Simulation summary

We ran transition-state theory on r²SCAN+rVV10 on the reaction O-H* + HfCpCl3 → O-Hf(C5H5)Cl2* + HCl (HfCpCl3 = trichloro(cyclopentadienyl)hafnium) at a full inhibitor layer of acetylacetone (enol) (bound by Hacac + OH* → C5H7O2* + H2O; 3.3 per nm²), less one molecule per cell, on amorphous HfO2 with 6.7 OH per nm² (1.19 nm² cell, gas at 10 Pa) (remark: not checked against measurements; from a constrained structure, not a true saddle; one patch of a glass that a learned potential made; the inhibitors move aside, over an unknown barrier; the true top may be higher; with estimated vibrations) and found that its log10 of the net rate per site in s⁻¹, ignoring competing reactions (150 °C) is -6.5, its log10 of the net rate per site in s⁻¹, ignoring competing reactions (250 °C) is -5.8 and its log10 of the net rate per site in s⁻¹, ignoring competing reactions (350 °C) is -5.3.
We ran r²SCAN+rVV10 on the reaction O-H* + Ru(tmm)(CO)3 → O-Ru(CO)3(tmm·H)* (Ru(tmm)(CO)3 = tricarbonyl(trimethylenemethane)ruthenium) at a full inhibitor layer of 3-hexyne (bound by hexyne + H* → C6H11*; 3.1 per nm²) on H/O/TiN(111) with a full O layer on the next-layer N sites and an H:O ratio of 1:3, H sitting on O (1.62 nm² surface unit cell) (remark: not checked against measurements; a structure isn't fully relaxed; from a constrained structure, not a true saddle; other bonds change too) and found that its transition-state energy (relative to the separated reactants) is 2.82 eV, its activation barrier (from the adsorbed state) is 3.27 eV and its shift of the transition-state energy by the inhibitor (inhibited less uninhibited surface, each at its best site) is 1.98 eV.
When the reaction [C8H18O3P]* + Ru(tmm)(CO)3 → [C8H18O3P]Ru(tmm)(CO)2* + CO (Ru(tmm)(CO)3 = tricarbonyl(trimethylenemethane)ruthenium) at a full inhibitor layer of octylphosphonic acid (bound by OctPO3H2 + OH* → PC8H18O3* + H2O; 4.1 per nm²) on amorphous SiO2 surface with an OH density of 4.1 nm⁻² (1.45 nm² surface unit cell) is calculated with r²SCAN+rVV10 (remark: not checked against measurements; from a constrained structure, not a true saddle; one patch of a glass that a learned potential made; the slab has a lower form), the transition-state energy (relative to the separated reactants) is 3.84 eV and the activation barrier (from the adsorbed state) is 4.42 eV.